Computed values

According to HSE06 ΔSCF on r2SCAN+rVV10 geometries, a surface Zr atom (bonded to 6 O, and to O of the adsorbate; 1.5 Å below the adsorbate-free surface's top heavy atom) beside intact adsorbed BuPO3H2 on OH-terminated m-ZrO$_{2}$(-111) (4.5 bridging OH nm⁻²) (surface coverage 0.75 nm⁻²) (remark: its lab check passed, but had no case like this; its calibration, in a metal, may not carry over; at best metastable, as a reacted form is lower; less sure for a transition metal in a compound) has a BE(Zr 3d5/2) relative to E$_{vac}$ of the surface prior to adsorption (single-line experimental calibration) of 186.01 eV.